Calculated properties

Task: estimate the HSE06 result for rhombohedral MoW3O6 (space group No. 146) (remark: doubtful: it includes the strain energy of another functional's geometry).
Answer: ΔE_mix vs. R-3c Mo2O3 and R-3c W2O3 -8.474 meV per atom